DFT results

Task: estimate the r²SCAN result for Cu2Sc2Y (Cmcm, No. 63).
Answer: mean Bader basin volume (Y) 17.5 Å³, mean Bader basin volume (Sc) 15.1 Å³ and mean Bader basin volume (Cu) 25.2 Å³

Task: estimate the r²SCAN result for NbSe2Sn (P6_3/mmc, No. 194).
Answer: shear modulus 27.9 GPa, Young's modulus 73.3 GPa, Poisson ratio 0.31, density 6.47 g/cm³, hydrostatic bulk modulus 65.7 GPa and universal anisotropy index 4.0